When Ir incorporated on the Ga sublattice in Ti₂GaC MAX phase [P6₃/mmc] (site fraction 1/8) is calculated with HSEsol, the density of states within about 0.4 eV of the Fermi energy is 0.376 states/eV per atom.
We ran HISS on Fe incorporated on the Co sublattice in tetragonal YCo₂Si₂ [I4/mmm] (with 25% iron) and found that its density of states within about 0.4 eV of the Fermi energy is 0.232 states/eV per atom.
We ran DFT (PBEsol) on neutral interstitial O in tetragonal Pd₅Ag [P4/mmm] (54-atom supercell) and found that its density of states within about 0.4 eV of the Fermi energy is 1.363 states/eV per atom.
We ran PBEsol+SOC on tetragonal La₃Cr₂N₆ [I4/mmm] and found that its density of states within about 0.4 eV of the Fermi energy is 0.626 states/eV per atom and its largest orbital moment magnitude on any atom is 0.001 μB.
We ran HSE06 hybrid DFT on a neutral In-on-Ba antisite defect in tetragonal Ba₂AuIn₄Ge₃ [P-4m2] (30-atom supercell) and found that its density of states within about 0.4 eV of the Fermi energy is 0.319 states/eV per atom.
We ran DFT-LDA on Si incorporated on the Al sublattice in rhombohedral Ni₂CuAl [R-3m] (with 25% silicon) and found that its density of states within about 0.4 eV of the Fermi energy is 1.051 states/eV per atom and its largest local spin magnetic moment μ_spin is 0.026 μB.
When Bi incorporated on the Mn sublattice in Cu3Au-type MnPt₃ (site fraction 1/8) is calculated with DFT-LDA (remark: doubtful), the density of states within about 0.4 eV of the Fermi energy is 0.803 states/eV per atom.
When CaYPd6 [P-6m2] is calculated with r2SCAN meta-GGA, the density of states within about 0.4 eV of the Fermi energy is 0.668 states/eV per atom.
We ran AM05 on neutral interstitial O in tetragonal ZrPd₉Sb₂ [P4/mmm] (24-atom supercell) and found that its density of states within about 0.4 eV of the Fermi energy is 0.437 states/eV per atom.
We ran HSE06 hybrid DFT on a neutral Ge-on-C antisite defect in monoclinic Ge₅Si₂C [Pm] (32-atom supercell) and found that its density of states within about 0.4 eV of the Fermi energy is 0.029 states/eV per atom.
We ran DFT (PBEsol) on La substituting for Sr (next to 4 In and 3 Sn) in Sr2InSn [P21/m] (1 in 16) and found that its density of states within about 0.4 eV of the Fermi energy is 0.565 states/eV per atom.
We ran r2SCAN+D3(BJ)-ATM on a neutral missing Ga atom in tetragonal ScV₂Ga₄ [I4/mmm] (28-atom supercell) and found that its density of states within about 0.4 eV of the Fermi energy is 0.610 states/eV per atom.
When Ge substituting for Si in Nb3Si2 [P4/mbm] (1 in 12) is calculated with r2SCAN meta-GGA, the density of states within about 0.4 eV of the Fermi energy is 0.540 states/eV per atom.
We ran DFT (PBEsol) on a neutral Mn-on-vanadium antisite defect in tetragonal VMnAl₂ [P4/mmm] (32-atom supercell) and found that its density of states within about 0.4 eV of the Fermi energy is 0.726 states/eV per atom, its degree of spin polarisation around E_F is -4.74 %, its net magnetic moment of the simulation cell (spin only) is 21.5 μB and its largest local spin magnetic moment μ_spin is 2.498 μB.
We ran HSE06 hybrid DFT on orthorhombic La₂PtAuZn₄ [Amm2] and found that its density of states within about 0.4 eV of the Fermi energy is 0.435 states/eV per atom.
When Pd incorporated on the Rh sublattice in orthorhombic Ir₅Rh [Amm2] (site fraction 1/6) is calculated with r2SCAN+D3(BJ)-ATM, the density of states within about 0.4 eV of the Fermi energy is 1.220 states/eV per atom.
We ran rev-vdW-DF2 on a neutral missing Mg atom in cubic MgHf₃N₄ [Pm-3m] (32-atom supercell) (remark: doubtful) and found that its density of states within about 0.4 eV of the Fermi energy is 0.127 states/eV per atom.
When Ni incorporated on the Al sublattice in tetragonal Ca₂Zn₃Ga₄Al [P-4m2] (site fraction 1/4) is calculated with DFT (PBEsol), the density of states within about 0.4 eV of the Fermi energy is 0.337 states/eV per atom.
When a neutral Ce vacancy in CeNiAs [P-6m2] (24-atom cell) is calculated with DFT (PBEsol), the density of states within about 0.4 eV of the Fermi energy is 2.502 states/eV per atom, the degree of spin polarisation around E_F is 33.34 %, the net magnetic moment of the simulation cell (spin only) is 2.762 μB and the largest local spin magnetic moment μ_spin is 0.404 μB.
When Pt incorporated on the Ni sublattice (site 1 of 2) in rhombohedral MgNi₂IrO₆ [R3] (site fraction 1/8) is calculated with DFT (PBEsol), the density of states within about 0.4 eV of the Fermi energy is 0.538 states/eV per atom, the degree of spin polarisation around E_F is 24.66 %, the net magnetic moment of the simulation cell (spin only) is 4.005 μB and the largest local spin magnetic moment μ_spin is 0.787 μB.
When GeSiCSn [Pmm2] is calculated with AM05, the density of states within about 0.4 eV of the Fermi energy is 0.164 states/eV per atom.
When trigonal YHfB₄ [P-3m1] is calculated with r2SCAN+SOC, the density of states within about 0.4 eV of the Fermi energy is 0.214 states/eV per atom.
We ran HSE06 hybrid DFT on a neutral missing Nb atom in cubic ZrNbCo₄ [F-43m] (24-atom supercell) and found that its density of states within about 0.4 eV of the Fermi energy is 0.422 states/eV per atom, its degree of spin polarisation around E_F is 34.82 %, its net magnetic moment of the simulation cell (spin only) is 23.04 μB and its largest local spin magnetic moment μ_spin is 2.118 μB.
We ran HSE06 hybrid DFT on a neutral Cu vacancy in TaIr2Cu [P4/mmm] (32-atom cell) and found that its density of states within about 0.4 eV of the Fermi energy is 0.159 states/eV per atom.